Calculated properties

We ran r²SCAN on CaBO2(OH) in P21/c (at 300 K) and found that its size of cubic forces relative to harmonic forces in per cent for classical thermal motion is 15, its Γ$_{4ph}$ as a percentage of Γ$_{total}$ for heat-carrying phonons is 19 and its percent of lattice heat conduction due to interband phonon tunneling is 9.